AlCoTi (001) (Cmcm), d$_{slab}$ = 8.0 Å | DFT (r2SCAN) | work function φ: 4.20 eV
Al$_6$RhIr$_5$ (010) (Cmmm), d$_{slab}$ = 12.7 Å | DFT (r2SCAN) | work function φ: 5.11 eV
NbLaPO (100) (P4/nmm), d$_{slab}$ = 12.0 Å | DFT (r2SCAN) | work function φ: 3.42 eV
CaRu4Sn6 (I-42m), (001) surface, 9.8 Å film | DFT (LDA) | work function φ: 4.64 eV
Ta3In (P4/mmm), (110) surface, 12.1 Å film | hybrid DFT (HSE06) | work function φ: 4.80 eV
CdBa$_2$ (110) (I4/mmm), d$_{slab}$ = 17.8 Å | DFT (LDA) | work function φ: 2.72 eV
In$_2$Au$_3$Pd$_2$, (100)-cut slab, slab thickness of about 9 Å, indexed in the ordered cell, Pd atoms nearest the surface replaced with Ag | DFT (r2SCAN) | work function φ: 4.24 eV
Sc2RhZn (Fm-3m), (110) surface, 11.5 Å film | r²SCAN+rVV10 | work function φ: 3.78 eV
TiZr$_2$N$_2$ (010) (C2/m), d$_{slab}$ = 9.2 Å | WC | work function φ: 2.84 eV
RhCo2Pt, (100) film, about 7 Å thick | HISS (remark: doubtful) | work function φ: 4.48 eV
Fe$_2$Ge, (10$\bar{1}$0)-cut slab, ~11 Å thick | HSE12s (remark: doubtful) | work function φ: 4.44 eV
Ni$_5$Cr (10$\bar{1}$0) (P$\bar{6}$2m), d$_{slab}$ = 11.0 Å | DFT (r2SCAN) (remark: doubtful) | work function φ: 4.25 eV
PbBaI, neutral vacant Pb site (Va$_{Pb}$) in a sheet, periodic cell with 24 atoms | DFT (r2SCAN) (remark: doubtful) | work function φ: 4.86 eV
Al$_4$YMg (100) (Immm), d$_{slab}$ = 11.2 Å | DFT (LDA) | work function φ: 4.21 eV
Cu2InFeSe4 (I-42m), (100) surface, 11.3 Å film | hybrid DFT (HSE06) (remark: doubtful: this k-mesh is coarse for a metal) | work function φ: 5.41 eV
Ga$_3$PtBa, (100)-cut slab, ~11 Å thick, outermost Ga replaced by Al | DFT (PBEsol) | work function φ: 3.64 eV
Rh$_8$Ir (001) (I4/mmm), d$_{slab}$ = 3.8 Å | DFT (LDA) | work function φ: 5.37 eV
Y3FeAl3Sn2 (P-62m), (10-10) surface, 18.6 Å film | HSEsol | work function φ: 3.36 eV
BaSrCuGe (R3m), (11-20) surface, 6.5 Å film | DFT (PBEsol) | work function φ: 2.71 eV
InPd$_2$SrSi (100) (P4/nmm), d$_{slab}$ = 4.3 Å | DFT (PBEsol) | work function φ: 3.40 eV
BiCs$_2$F$_6$ (111) (Fm$\bar{3}$m), d$_{slab}$ = 10.7 Å | hybrid DFT (HSE06) | work function φ: 5.79 eV
CoBa$_2$N$_2$ (010) (C2/m), d$_{slab}$ = 11.2 Å | vdW-DF-cx | work function φ: 0.93 eV
Ru$_2$MnTa$_3$, (110)-cut slab, ~9 Å thick, outermost Mn replaced by Ti | DFT (PBEsol) | work function φ: 4.52 eV
Pd$_6$La$_2$P, (0001)-cut slab, slab thickness of about 11 Å, indexed in the ordered cell, Pd atoms nearest the surface replaced with Cu | DFT (PBEsol) | work function φ: 4.04 eV